Simulation summary

LaSiBO5 (space group P31), neutral La vacancy, La-rich / DFT (r2SCAN) / formation energy 15.50 eV
CuMg3O4 (space group Cmmm), neutral Mg vacancy, site 2b at 0.5 0 0, Mg-rich / DFT (r2SCAN) / formation energy 4.80 eV
Ba2VO4 (space group P21/c), neutral Ba vacancy, in the barium-rich limit, 4e position at fractional coordinates 0.32, 0.66, 0.58 / r²SCAN+U / formation energy 2.47 eV
Ru2Si (space group Pnma), neutral Ru vacancy, 4c site (0.17, 0.25, 0.57), under Ru-rich conditions / DFT (r2SCAN) / formation energy 1.65 eV
GeSb4S7 (space group P21/m), neutral S vacancy, in the sulfur-rich limit, 2e position at fractional coordinates 0.01, 0.25, 0.61 / r²SCAN+rVV10 / formation energy 1.62 eV
AgMo6S8 (space group R-3), neutral Ag vacancy, Ag-rich / DFT (r2SCAN) / formation energy 0.29 eV
BaNi2(PO4)2 (space group R-3), neutral O vacancy, 6c site (0, 0, 0.36), under O-rich conditions / r²SCAN+U / formation energy 4.83 eV
rock salt DyAs, neutral Dy vacancy, Dy-rich conditions / DFT (r2SCAN) / formation energy 6.83 eV
MgMnGe (space group P4/nmm), neutral Mg vacancy, Mg-rich conditions / DFT (r2SCAN) / formation energy 1.67 eV
hcp Y, neutral monovacancy, Y-rich conditions / DFT (r2SCAN) / formation energy 2.23 eV
L12 PdCu3 (space group Pm-3m), neutral Cu vacancy, Cu-rich / DFT (r2SCAN) / formation energy 1.25 eV
Ag2Cu(NO3)4 (space group P-1), neutral N vacancy, under N-rich conditions, 2i site with fractional coordinates 0.09, 0.34, 0.78 / DFT (r2SCAN) / formation energy 2.28 eV